DFT results

We ran r2SCAN+rVV10 on Br adsorbed on clean Au(100), coverage 17.8 nm⁻² (1.34 nm² cell) (remark: a rebuilt layer, which a real surface needn't reach; from a provisional projection) and found that its mean ICOHP of the intact back bonds to Au before the modification (surface Au bonded to 1 Br of the added atoms) is -0.67 eV and its mean ICOHP of the intact back bonds to Au after the modification (surface Au bonded to 1 Br of the added atoms) is -0.77 eV.